Simulation summary

* BaSrPdGa (R3m), (11-20)-oriented surface, 6.7 Å thick: DFT-r2SCAN density of states within about 0.2 eV of the Fermi energy 0.916 states/eV per atom
* Sc2Sb (P4/nmm), (101)-oriented surface, 3.7 Å thick: DFT-HSE06 density of states within about 0.2 eV of the Fermi energy 0.843 states/eV per atom
* Ti4VN4 (I4/m), (001) surface, 6.3 Å film: vdW-DF-C09 density of states within about 0.2 eV of the Fermi energy 0.591 states/eV per atom, spin polarisation of the electronic states near the Fermi level 8.94 %, largest on-site spin moment 0.692 Bohr magnetons
* Ca3Al2Si2 (Immm), (100)-oriented surface, 10.2 Å thick: HSE12 density of states within about 0.2 eV of the Fermi energy 0.501 states/eV per atom